gas-phase dissociation RhCp(py) → Rh(py) + Cp, py: pyridine | ωB97M-V//ωB97X-D3(BJ) (remark: not checked against measurements) | 0 K bond dissociation energy 3.65 eV